## Co3PdSi4 (space group R3)
PBEsol results
calculated band gap: 0.00 eV

## GaO2SY (space group P4mm)
LDA results
mean electron mass: 0.25 m_e

## ordered Hf0.5Zr0.5Br4 (space group P2)
r²SCAN+D3(BJ) results
energy of formation: -1.81 eV/atom

## MoS4Ti (space group R3m), uniaxial [1-100] strain of -0.8%
r²SCAN+D3(BJ) results
lattice constant a: 3.227 Å
lattice constant c: 36.25 Å
density: 4.124 g/cm³
mean distance to the nearest neighbour: 2.406 Å
shortest distance from Mo to its first shell of neighbours: 2.409 Å
longest distance from Mo to its first shell of neighbours: 2.418 Å

## CuIn3Sb2Te2 (space group P-4m2), -3% [100] uniaxial strain, lateral dimensions fixed
rev-vdW-DF2 results
calculated band gap: 0.00 eV

## CaGeS4Zn (space group I-4)
PBEsol results
volume: 21.6 Å³/atom

## NbP2 (space group C2/m)
AM05 results
volume: 15.5 Å³/atom

## MoN3Ta2 (space group R32), uniaxial [0001] strain of -1%
HSE06 results
volume: 10.4 Å³/atom

## C2LiN3 (space group Cmcm)
HSE06+D3 results
calculated smallest direct gap: 5.635 eV

## Os2P2Y (space group I4/mmm)
r²SCAN results
lowest optical phonon at the zone centre (negative if imaginary): 50.80 cm⁻¹

## S2Se2SnTa (space group P3m1)
LDA results
density of states within about 0.2 eV of the Fermi level: 0.522 states/eV per atom

## KO6ScTi2 (space group Imm2), lattice fixed to that of KScHf2O6
DD-r²SCANH results
calculated band gap: 4.13 eV